Simulation summary

## Ti(OMe)4 adsorbed on Si(100)-(2×1), with one Cl on each dimer atom, not dissociated, surface concentration 0.85E14 cm-2
HSE06-D3//r2SCAN+rVV10 results
remark: not checked against measurements; counts from the monomer, though the vapour can be largely dimers; at best metastable, as a reacted form is lower in r2SCAN+rVV10
energy of adsorption, negative when adsorption is favorable: -0.54 eV